Formula	System	Functional	Remark	Result
As-site-doped GaAs (F-43m) with 3.4×10²⁰ Te atoms per cm³ (1.56% of that sublattice)	periodic array of neutral dopants, at the undoped r2SCAN lattice	r2SCAN meta-GGA	the same calculation in HSE06 missed its lab check	change from spin-orbit coupling in the optical effective mass (undoped host with as many electrons in rigid bands) 1 %
3C-SiC (F-43m) at a substitutional Sb doping level of 4.5×10²⁰/cm³ (0.926% of C sites)	periodic array of neutral dopants, at the undoped r2SCAN lattice	r2SCAN meta-GGA	the same calculation in HSE06 missed its lab check	change from spin-orbit coupling in the optical effective mass (undoped host with as many electrons in rigid bands) 0.0 %
ZnO (P63mc) with Ga on 2.78% of the Zn sites (1.2×10²¹ cm⁻³)	periodic array of neutral dopants, at the undoped r2SCAN lattice	r2SCAN meta-GGA	the same calculation in HSE06 missed its lab check	change from spin-orbit coupling in the optical effective mass (undoped host with as many electrons in rigid bands) 0.0 %
heavily nitrogen-doped 4H-SiC (P6_3mc) with 1.56% carbon-site substitution (7.6×10²⁰ cm⁻³)	periodic array of neutral dopants, site beside 4 Si (quasi-cubic), at the undoped r2SCAN lattice, site symmetry 3m	r2SCAN meta-GGA	the same calculation in HSE06 missed its lab check; another form is close in energy, and other methods may prefer it	change from spin-orbit coupling in the optical effective mass (undoped host with as many electrons in rigid bands) 0.0 %
β-Ga2O3 (C2/m) containing Sn_Ga defects at 6.3×10²⁰ cm⁻³ (1.67% of all Ga sites)	periodic array of neutral dopants, site beside 6 O, at the undoped r2SCAN lattice, site symmetry m	r2SCAN meta-GGA	the same calculation in HSE06 missed its lab check	change from spin-orbit coupling in the optical effective mass (undoped host with as many electrons in rigid bands) 0.0 %
V-substituted 2H-MoS2 (P63/mmc, 2% of Mo replaced, N_V = 3.7×10²⁰ cm⁻³)	bulk layered crystal, periodic array of neutral dopants, at the undoped r2SCAN+rVV10 lattice	r2SCAN on r2SCAN+rVV10 geometries	the same calculation in HSE06 missed its lab check	change from spin-orbit coupling in the optical effective mass (undoped host with as many holes in rigid bands) 0.0 %
SiGe (F-43m) with 6.25% of the Ge atoms replaced by Al (1.5×10²¹ cm⁻³)	ordered alloy, periodic array of neutral dopants, at the undoped r2SCAN lattice	r2SCAN meta-GGA	the same calculation in HSE06 missed its lab check	change from spin-orbit coupling in the optical effective mass (undoped host with as many holes in rigid bands) 5 %
In2O3 (Ia-3) with H on 4.17% of the O sites (1.9×10²¹ cm⁻³)	periodic array of neutral dopants, at the undoped r2SCAN lattice	r2SCAN meta-GGA	the same calculation in HSE06 missed its lab check	change from spin-orbit coupling in the optical effective mass (undoped host with as many electrons in rigid bands) 0.0 %
heavily aluminum-doped 4H-SiC (P6_3mc) with 1.56% silicon-site substitution (7.6×10²⁰ cm⁻³)	periodic array of neutral dopants, site beside 4 C (hexagonal), at the undoped r2SCAN lattice, site symmetry 3m	r2SCAN meta-GGA	the same calculation in HSE06 missed its lab check; another form is close in energy, and other methods may prefer it	change from spin-orbit coupling in the optical effective mass (undoped host with as many holes in rigid bands) 0.0 %
SnO2:H (P42/mnm, 1.56% of O sites, [H] = 8.6×10²⁰ cm⁻³)	periodic array of neutral dopants, at the undoped r2SCAN lattice	r2SCAN meta-GGA	the same calculation in HSE06 missed its lab check	change from spin-orbit coupling in the optical effective mass (undoped host with as many electrons in rigid bands) 0.0 %
Ge-site P-doped Si3Ge (P-4m2, P/(P+Ge) = 2.08%, N_P = 2.5×10²⁰ cm⁻³)	ordered alloy, periodic array of neutral dopants, at the undoped r2SCAN lattice	r2SCAN meta-GGA	the same calculation in HSE06 missed its lab check	change from spin-orbit coupling in the optical effective mass (undoped host with as many electrons in rigid bands) 0.0 %
As-substituted 2H-WS2 (P63/mmc, 2.08% of S replaced, N_As = 7.7×10²⁰ cm⁻³)	bulk layered crystal, periodic array of neutral dopants, at the undoped r2SCAN+rVV10 lattice	r2SCAN on r2SCAN+rVV10 geometries	the same calculation in HSE06 missed its lab check	change from spin-orbit coupling in the optical effective mass (undoped host with as many holes in rigid bands) 0.0 %
β-Ga2O3 (C2/m) containing F_O defects at 6.3×10²⁰ cm⁻³ (1.11% of all O sites)	periodic array of neutral dopants, site beside 3 Ga (1 of them tetrahedral), at the undoped r2SCAN lattice, site symmetry m	r2SCAN meta-GGA	the same calculation in HSE06 missed its lab check; another form is close in energy, and other methods may prefer it	change from spin-orbit coupling in the optical effective mass (undoped host with as many electrons in rigid bands) 0.0 %
SiGe (F-43m) with 6.25% of the Ge atoms replaced by B (1.5×10²¹ cm⁻³)	ordered alloy, periodic array of neutral dopants, at the undoped r2SCAN lattice	r2SCAN meta-GGA	the same calculation in HSE06 missed its lab check	change from spin-orbit coupling in the optical effective mass (undoped host with as many holes in rigid bands) 5 %
2H-WS2 (P63/mmc) with Ta on 12.5% of the W sites (2.3×10²¹ cm⁻³)	bulk layered crystal, periodic array of neutral dopants, at the undoped r2SCAN+rVV10 lattice	r2SCAN on r2SCAN+rVV10 geometries	the same calculation in HSE06 missed its lab check	change from spin-orbit coupling in the optical effective mass (undoped host with as many holes in rigid bands) 0.0 %
SnO2:Nb (P42/mnm, 2.08% of Sn sites, [Nb] = 5.7×10²⁰ cm⁻³)	periodic array of neutral dopants, at the undoped r2SCAN lattice	r2SCAN meta-GGA	the same calculation in HSE06 missed its lab check; dopant states pin the Fermi level, so the carrier count is an estimate	change from spin-orbit coupling in the optical effective mass (undoped host with as many electrons in rigid bands) 0.0 %